1. K2HfZrO6 in Cm: MACE-MPA-0+D3(BJ) (machine-learned potential) average volume per atom 14.6 Å^3/atom
2. Pd3RhNi4As2P2 in I4mm: DFT-r2SCAN average volume per atom 13.2 Å^3/atom
3. SrCuGe in P-6m2: DFT-PBEsol average volume per atom 22.7 Å^3/atom
4. HfTiNb4Ga6 in C2/m: MACE-MPA-0 (machine-learned potential) average volume per atom 16.7 Å^3/atom
5. Hf2TlC MAX phase: PET-OMAD-S (machine-learned potential) average volume per atom 17.4 Å^3/atom
6. MnGe2 in Fmmm: PET-OMat-S (machine-learned potential) average volume per atom 13.9 Å^3/atom
7. Pt2I3Br2Cl in P1: DFT-r2SCAN average volume per atom 31.8 Å^3/atom
8. Ru2In3Pb in Fmmm: DFT-HSE06 average volume per atom 21.4 Å^3/atom